Calculated properties

crystal & space group & system & functional & remark & result \\
\hline
trigonal NaLi₂H₃ & P3̄m1 & -2% uniaxial strain along [11-20] & HSE06 & - & theoretical minimum direct band gap 4.850 eV \\
ThLa & Pm-3m & - & r2SCAN & doubtful: the cell is unstable against strain in DFT & C11 -3.49 GPa; C12 60.35 GPa; C44 18.66 GPa \\
trigonal ordered CuIn₀.₅Al₀.₅O₂ & P3̄m1 & - & HSEsol & - & theoretical minimum direct band gap 3.298 eV \\
HSnPO3 & - & sheet, +0.75% uniaxial strain in its plane, at right angles to a shortest lattice vector & HSE06@PBE & - & VBM depth below vacuum 6.9 eV \\
hexagonal CaPt₂Al₉ & P6/mmm & -1% biaxial strain in the (0001) plane & MACE-MPA-0 (machine-learned potential) & - & V/N 19 Å^3/atom \\
CdSn2ZnO4 & Imm2 & - & MACE-MPA-0+D3(BJ) (machine-learned potential) & - & minimum optical phonon frequency ω_min at the Γ point (imaginary modes negative) -35.90 cm^-1 \\
trigonal MgCdZnO₃ & P3m1 & -3% biaxial strain in the (0001) plane & LDA (VWN) & - & theoretical band gap 1.1 eV \\
cubic MnAu & Pm3̄m & - & PET-OMat-S (machine-learned potential) & not the ground state & isotropic shear modulus μ (Hill approximation) 27.67 GPa; aggregate Young's modulus Y (VRH) 76.27 GPa; C11 113.0 GPa; C12 100.2 GPa; C44 64.69 GPa; Poisson's ratio (Voigt–Reuss–Hill average) 0.378 \\
orthorhombic OsPAs & Pmn2₁ & - & MACE-MPA-0 (machine-learned potential) & - & V/N 16 Å^3/atom \\
trigonal ordered In₀.₅Ga₀.₅Sb & P3m1 & - & PET-OMAD-S (machine-learned potential) & - & enthalpy of formation -0.1 eV atom⁻¹ \\
cubic KCaZrTaO₆ & F4̄3m & - & PBE & - & theoretical minimum direct band gap 2.760 eV \\
tetragonal Fe₂Co₅Ni & P4/mmm & - & EAM (force field) & - & isotropic shear modulus μ (Hill approximation) 53.72 GPa; aggregate Young's modulus Y (VRH) 145.1 GPa; C11 266.0 GPa; C12 70.58 GPa; C13 150.2 GPa; C33 180.8 GPa \\
orthorhombic HfSiO₄ & Fmmm & - & r2SCAN & - & electron effective mass 0.76 m₀ \\
cubic Ca₂NiWO₆ & Fm3̄m & - & PBEsol & doubtful & electron effective mass 0.64 m₀ \\
hexagonal ordered RuSn₀.₅Si₀.₅ & P6̄m2 & - & PBEsol & - & V/N 17 Å^3/atom \\
rhombohedral PbSiSb₂ & R3m & - & SCAN & - & mean density of states in a window of roughly ±0.2 eV centred on E_F 0.283 states/eV per atom; mean Fermi speed 5.633 10⁵ m/s \\